r2SCAN+rVV10 gives the ligand transfer F* + Hacac → acac* + HF, which hands acac to a top Al atom (originally bonded to 6 F) on α-AlF3(01-12) at its sixfold site (1.92 nm² cell) an O-Al separation at the saddle point (bond formed in the reaction) of 1.97 Å, a H-F separation at the saddle point (bond formed in the reaction) of 1.00 Å, a r(H-O) at the TS, bond broken of 1.44 Å, a r(F-Al) at the TS, bond broken of 2.16 Å and a lower bound on the imaginary frequency of the transition state of 116 cm^-1.